[DFT-PBEsol] SrSbO₃ in R3, #146: ε(0) = 47.5
[DFT (r2SCAN)] SnAg₂BeS₄ in I4̄2m, #121, (100) surface plane, thickness t = 7.9 Å: electron affinity (EA) = 4.47 eV
[DFT (LDA)] SnIn₂Ni₆Sb in Pmm2, #25, neutral V_{In} defect (site 1 of 2), 30 atoms per supercell: N(E) within ~0.4 eV of E_F = 0.707 states/eV per atom
[DFT (r2SCAN)] BaCu2O2 in I41/amd, Re substituting for Cu, 1 in 12: cell parameter a = 5.760 Å, c-axis lattice parameter = 10.06 Å, average distance from the dopant site to its 2 nearest neighbors = 1.826 Å, atomic volume change ΔΩ/Ω_0 = 1.362 %
[hybrid DFT (HSE06)] Bi₂CsF₇, (100)-oriented slab, ~7 Å thick, indexed on the ordered crystal's axes, outermost F replaced by H: electron affinity (EA) = 2.52 eV
[hybrid DFT (HSE06)] Hg₃Sr in P6₃/mmc, #194, Na_{Sr} defect, substitution level 1/6 (remark: doubtful: it includes the strain energy of another functional's geometry): substitution energy E_sub = 0.94 eV
[DFT (r2SCAN)] Ni₄LaGe₂ in I4/mcm, #140, (101) surface plane, thickness t = 7.8 Å: work function = 3.59 eV
[DFT (r2SCAN)] Al₂Y₄La in R3̄m, #166, (101̄1) surface plane, thickness t = 9.0 Å: N(E) within ~0.2 eV of E_F = 1.115 states/eV per atom
[vdW-DF3-opt2] In₂NiCa in Cmcm, #63, (001) surface plane, thickness t = 15.0 Å: work function = 4.24 eV
[vdW-DF2] Nb5Ru6Pd in Immm, (001) surface, 19.1 Å film (remark: doubtful: it includes the strain energy of another functional's geometry): E_surf = 1.89 J/m2
[BLYP] Ca3La4 in I4/mmm, (101) surface, 3.7 Å film (remark: doubtful: the cells may differ in a second way, such as a distortion that only some of them made, so their differences needn't come from the stated change): N(E) within ~0.2 eV of E_F = 1.919 states/eV per atom
[r2SCAN+D3(BJ)-ATM] IrCuK₂H₆ in P3̄m1, #164, neutral V_{Ir} defect, 60-atom supercell, referenced to the pure elements (remark: doubtful: the cell's symmetry or starting geometry may have kept it from a lower structure): formation enthalpy = 5.27 eV
[r2SCAN+D3(BJ)-ATM] ordered GaTe₀.₅S₀.₅, neutral V_{Ga} defect (next to 1 Ga, 2 S and 1 Te) in a sheet, 32 atoms per supercell (remark: doubtful): work function = 5.74 eV
[DFT (r2SCAN)] Ni3In2Se2 in R-3m, Pt substituting for Ni, 1 in 12: N(E) within ~0.4 eV of E_F = 0.477 states/eV per atom
[GW (G₀W₀@PBEsol)] Al₅GaPAs₅ in Pmm2, #25: calculated largest E_g near the Fermi energy = 1.594 eV, calculated gap between the highest occupied and lowest unoccupied levels = 1.594 eV
[hybrid DFT (HSE06)] face-centered cubic palladium, Zr_{Pd} defect, substitution level 1/27: N(E) within ~0.4 eV of E_F = 1.139 states/eV per atom
[SevenNet-0 (machine-learned potential)] FeCu2Al4 in R-3m, (11-20) surface, 10.2 Å film: E_surf = 1.08 J/m2
[rev-vdW-DF2] SnHfS₂Te₂ in P2/m, #10: N(E) within ~0.2 eV of E_F = 0.243 states/eV per atom
[hybrid DFT (HSE06)] Gd3Pd3CdSn2 in Amm2: magnetic moment = 2.46 μB/atom
[r2SCAN+rVV10] Pd₃Sb₂ in Ibam, #72, (010) surface plane, thickness t = 21.7 Å: work function = 4.62 eV
[rev-vdW-DF2] MgHf3N4 in Pm-3m, neutral Mg vacancy, 32-atom cell, from the pure elements (remark: doubtful): formation enthalpy = 1.84 eV
[vdW-DF3-opt2] Mo₉W₁₁HfC₂₁ in P31m, #157: N(E) within ~0.4 eV of E_F = 0.252 states/eV per atom
[r2SCAN-L] Ir2CuZn5 in I4/mmm (remark: doubtful): N(E) within ~0.4 eV of E_F = 0.342 states/eV per atom
[DFT (LDA)] B82-AlZr₂ in P6₃/mmc, #194: formation energy per atom = -0.38 eV atom⁻¹